{"formula": "wurtzite AlN", "sg": "P63mc", "case": "Pt on Al's site, in its lowest form at each charge", "xc": "HSE", "remark": "a doubtful electronic state; not checked against measurements", "ΔE^f (q = -1, EF = Ev, hydrostatic, ΔV/V0 = -1.5%) [meV]": 175, "ΔE^f (q = -1, EF = Ev, hydrostatic, ΔV/V0 = +1.5%) [meV]": -172, "E_form(ε_biax = +2%) − E_form(ε_biax = 0), (001) plane, q = -1, EF = EV [meV]": -555, "formation enthalpy change of the defect in charge state -1 with uniaxial loading along [100] to -1% strain, preferred orientation, Fermi energy at the valence-band edge [meV]": 62, "formation enthalpy change of the defect in charge state -1 with uniaxial loading along [100] to +1% strain, preferred orientation, Fermi energy at the valence-band edge [meV]": -136}
{"formula": "monoclinic hafnium oxide", "case": "N substituting for O adjacent to Al substituting for Hf, ground-state structure at each charge state q", "xc": "HSE", "remark": "the pair may not be bound; not checked against measurements", "ΔE^f (q = -2, EF = Ev, hydrostatic, ΔV/V0 = -1.5%) [meV]": 2, "ΔE^f (q = -2, EF = Ev, hydrostatic, ΔV/V0 = +1.5%) [meV]": 27, "E_form(ε_biax = -2%) − E_form(ε_biax = 0), (001) plane, q = -2, EF = EV [meV]": -83, "E_form(ε_biax = +2%) − E_form(ε_biax = 0), (001) plane, q = -2, EF = EV [meV]": 28, "strain-induced shift in formation energy for charge state q = -2 with EF at the valence band maximum, uniaxial stress along [100], ε = -1% [meV]": 82, "strain-induced shift in formation energy for charge state q = -2 with EF at the valence band maximum, uniaxial stress along [100], ε = +1% [meV]": -80}
{"formula": "silicon-I", "case": "Cl substitutional, ground-state structure at each charge state q", "xc": "HSE", "remark": "the spin is unsure", "ΔE^f (q = +1, EF = Ev, hydrostatic, ΔV/V0 = -1.5%) [meV]": 99, "ΔE^f (q = +1, EF = Ev, hydrostatic, ΔV/V0 = +1.5%) [meV]": -102, "ΔEf at -2% biaxial strain in the (001) plane, lowest-energy defect orientation, q = +1, EF = E_VBM [meV]": 87, "ΔEf at +2% biaxial strain in the (001) plane, lowest-energy defect orientation, q = +1, EF = E_VBM [meV]": -96, "formation enthalpy change of the defect in charge state +1 with uniaxial loading along [110] to -1% strain, preferred orientation, Fermi energy at the valence-band edge [meV]": 56, "formation enthalpy change of the defect in charge state +1 with uniaxial loading along [110] to +1% strain, preferred orientation, Fermi energy at the valence-band edge [meV]": -20}
{"formula": "3C-silicon carbide", "sg": "F-43m", "case": "C monovacancy adjacent to O substituting for C, ground-state structure at each charge state q", "xc": "HSE", "remark": "not checked against measurements", "ΔE^f (q = +1, EF = Ev, hydrostatic, ΔV/V0 = -1.5%) [meV]": -60, "ΔE^f (q = +1, EF = Ev, hydrostatic, ΔV/V0 = +1.5%) [meV]": 48, "ΔEf at -2% biaxial strain in the (001) plane, lowest-energy defect orientation, q = +1, EF = E_VBM [meV]": -130, "ΔEf at +2% biaxial strain in the (001) plane, lowest-energy defect orientation, q = +1, EF = E_VBM [meV]": 131, "formation enthalpy change of the defect in charge state +1 with uniaxial loading along [110] to -1% strain, preferred orientation, Fermi energy at the valence-band edge [meV]": -128, "formation enthalpy change of the defect in charge state +1 with uniaxial loading along [110] to +1% strain, preferred orientation, Fermi energy at the valence-band edge [meV]": -77}